Computed values

crystal & symmetry & functional & result \\
\hline
Zr$_{2}$AlSi$_{3}$ & #38 & r2SCAN & average Bader volume of Zr 14.3 Å3; average Bader volume of Al 12.2 Å3; average Bader volume of Si 20.6 Å3 \\
Pb$_{2}$MoO$_{3}$F$_{4}$ & #9 & r2SCAN & average Bader volume of Pb 20.6 Å3; average Bader volume of Mo 8.8 Å3; average Bader volume of O 13.9 Å3; average Bader volume of F 13.5 Å3 \\
Ba4Mn3TiO12 & R-3m & r2SCAN+U & average Bader volume of Ba 21.2 Å3; average Bader volume of Mn 6.6 Å3; average Bader volume of Ti 7.0 Å3; average Bader volume of O 12.2 Å3 \\
LaMgAgZn & F-43m & r2SCAN & average Bader volume of La 23.2 Å3; average Bader volume of Mg 8.6 Å3; average Bader volume of Ag 31.2 Å3; average Bader volume of Zn 28.2 Å3 \\
MgPt$_{2}$RhO$_{6}$ & #65 & r2SCAN & average Bader volume of Mg 5.1 Å3; average Bader volume of Pt 12.9 Å3; average Bader volume of Rh 15.4 Å3; average Bader volume of O 10.8 Å3 \\
Ca$_{2}$YHfBi$_{4}$ & #10 & r2SCAN+rVV10 & average Bader volume of Ca 15.3 Å3; average Bader volume of Y 17.2 Å3; average Bader volume of Hf 17.6 Å3; average Bader volume of Bi 45.3 Å3 \\
Rb$_{2}$CaNpO$_{4}$ & #10 & r2SCAN+U & average Bader volume of Rb 23.6 Å3; average Bader volume of Ca 12.2 Å3; average Bader volume of Np 17.1 Å3; average Bader volume of O 16.1 Å3 \\
C16 Zr$_{2}$Fe & - & r2SCAN & average Bader volume of Zr 18.7 Å3; average Bader volume of Fe 19.6 Å3 \\
Zr$_{3}$VFe$_{8}$ & #160 & r2SCAN & average Bader volume of Zr 14.2 Å3; average Bader volume of V 13.0 Å3; average Bader volume of Fe 14.6 Å3 \\
Zr$_{3}$RhPd$_{2}$Zn$_{3}$ & #189 & r2SCAN & average Bader volume of Zr 14.3 Å3; average Bader volume of Rh 20.1 Å3; average Bader volume of Pd 21.8 Å3; average Bader volume of Zn 15.4 Å3 \\
BaHfWN4 & P21/m & r2SCAN & average Bader volume of Ba 26.8 Å3; average Bader volume of Hf 11.4 Å3; average Bader volume of W 11.8 Å3; average Bader volume of N 17.0 Å3 \\
CuZnCr4Te8 & F-43m & r2SCAN+rVV10 & average Bader volume of Cu 17.0 Å3; average Bader volume of Zn 16.9 Å3; average Bader volume of Cr 12.1 Å3; average Bader volume of Te 34.1 Å3 \\
PtBrCl$_{3}$ & #9 & r2SCAN+rVV10 & average Bader volume of Pt 14.8 Å3; average Bader volume of Br 32.0 Å3; average Bader volume of Cl 25.5 Å3 \\
Tl$_{3}$ErBi$_{2}$Se$_{6}$ & #12 & r2SCAN+rVV10 & average Bader volume of Tl 30.4 Å3; average Bader volume of Er 16.0 Å3; average Bader volume of Bi 23.7 Å3; average Bader volume of Se 32.3 Å3 \\
Pd$_{15}$PtBi$_{4}$ & #123 & r2SCAN & average Bader volume of Pd 16.2 Å3; average Bader volume of Pt 17.8 Å3; average Bader volume of Bi 18.6 Å3 \\
CaY4Pd5 & P4/mmm & r2SCAN & average Bader volume of Ca 14.3 Å3; average Bader volume of Y 15.4 Å3; average Bader volume of Pd 27.9 Å3 \\
Zr$_{5}$Mn$_{4}$Ga & #47 & r2SCAN & average Bader volume of Zr 17.7 Å3; average Bader volume of Mn 19.4 Å3; average Bader volume of Ga 22.0 Å3 \\
Fe3Co & P4/nmm & r2SCAN & average Bader volume of Fe 11.4 Å3; average Bader volume of Co 11.9 Å3 \\
Rb$_{4}$CrNp$_{3}$S$_{8}$ & #166 & r2SCAN+rVV10 & average Bader volume of Rb 27.2 Å3; average Bader volume of Cr 11.9 Å3; average Bader volume of Np 20.8 Å3; average Bader volume of S 30.8 Å3 \\
CsRaP & Pnma & r2SCAN+rVV10 & average Bader volume of Cs 39.7 Å3; average Bader volume of Ra 34.8 Å3; average Bader volume of P 46.0 Å3 \\
Fr$_{2}$ReCl$_{6}$ & #225 & r2SCAN+rVV10 & average Bader volume of Fr 39.2 Å3; average Bader volume of Re 13.3 Å3; average Bader volume of Cl 30.2 Å3 \\
zinc-blende cobalt(II) oxide & - & r2SCAN+U & average Bader volume of Co 11.0 Å3; average Bader volume of O 12.7 Å3 \\
La$_{4}$NiPd$_{3}$ & #25 & r2SCAN & average Bader volume of La 23.6 Å3; average Bader volume of Ni 23.1 Å3; average Bader volume of Pd 27.3 Å3 \\
Sr$_{2}$Pd$_{4}$GeP$_{3}$ & #115 & r2SCAN & average Bader volume of Sr 17.3 Å3; average Bader volume of Pd 18.9 Å3; average Bader volume of Ge 17.2 Å3; average Bader volume of P 19.0 Å3 \\